compound	space group	system	functional	remark	resonance frequency for phonon scattering [THz]
Ge (germanium)	-	Al interstitial, charge +1	HSE06 (partly with r²SCAN force constants) + T-matrix	not checked against measurements; from a small supercell, whose images affect the defect strongly	4.3
4H-silicon carbide	P6₃mc	C vacancy, 4H polytype, hexagonal (h) C site, charge +2	PBEsol (partly with r²SCAN force constants) + T-matrix	not checked against measurements; the defect's scattering is probably a little low; a weak resonance can come from the cell's size; from a small supercell, whose images affect the defect strongly; a lower structure may have been missed; this charge state may not be the stable one	5.3
Si (silicon)	-	W on a lattice site, neutral, 2 unpaired electrons	r²SCAN + T-matrix	not checked against measurements; leaves out scattering by the defect's spin or reorientation	2.2
ZnInGaO₄ (indium gallium zinc oxide)	R3m	Er substituting for Ga, ordered model, neutral	PBEsol (partly with r²SCAN force constants) + T-matrix	not checked against measurements; the real, disordered material conducts heat much less well	2.2
C (carbon)	Fd-3m	Ce on a lattice site, charge +2	HSE06 (partly with r²SCAN force constants) + T-matrix	not checked against measurements; from a small supercell, whose images affect the defect strongly	5.3
GaN (gallium(III) nitride)	-	Cu interstitial, charge +1	HSE06 (partly with r²SCAN force constants) + T-matrix	not checked against measurements; the defect's scattering is probably a little low; a weak resonance can come from the cell's size	2.8
GaAs (gallium(III) arsenide)	-	N substituting for As, neutral	r²SCAN + T-matrix	not checked against measurements	3.6
AlN (aluminum nitride)	-	P substituting for Al, charge -2, P relaxed off the site	PBEsol (partly with r²SCAN force constants) + T-matrix	not checked against measurements; the defect's scattering is probably a little low; a weak resonance can come from the cell's size	2.7
MgO (magnesia)	-	Hf substituting for Mg, charge +2	r²SCAN + T-matrix	not checked against measurements; the defect's scattering is probably a little low; a weak resonance can come from the cell's size	3.8
AlAs (aluminum arsenide)	-	Sn substituting for As, charge -1	HSE06 (partly with r²SCAN force constants) + T-matrix	not checked against measurements; the defect's scattering is probably a little low; a weak resonance can come from the cell's size	2.2
BN (boron nitride)	F-43m	Co substituting for B, charge -1, 3 unpaired electrons	HSE06 (partly with r²SCAN force constants) + T-matrix	not checked against measurements; the defect's scattering is probably a little low; a weak resonance can come from the cell's size; leaves out scattering by the defect's spin or reorientation	7.1
zinc-blende boron phosphide	F-43m	Ta substituting for B, charge +2, Ta relaxed off the site	PBEsol (partly with r²SCAN force constants) + T-matrix	not checked against measurements; from a small supercell, whose images affect the defect strongly	3.0
beta-silicon nitride	P6₃/m	Na substituting for Si, charge -3	r²SCAN + T-matrix	not checked against measurements; the defect's scattering is probably a little low; a weak resonance can come from the cell's size; this method makes the pure crystal's conductivity far too high	4.0
zinc-blende InAs	F-43m	H on As's site, charge +2, H relaxed off the site, like an interstitial beside a vacancy	PBEsol (partly with r²SCAN force constants) + T-matrix	not checked against measurements; the defect's scattering is probably a little low; a weak resonance can come from the cell's size; the host's gap nearly or wholly closes in this functional	2.2
α-aluminum oxide	-	F substituting for O, charge -1, F relaxed off the site, like an interstitial beside a vacancy	r²SCAN + T-matrix	not checked against measurements; the defect's scattering is probably a little low; a weak resonance can come from the cell's size	3.0
GaP (gallium(III) phosphide)	-	In substituting for Ga, neutral	r²SCAN + T-matrix	not checked against measurements	2.3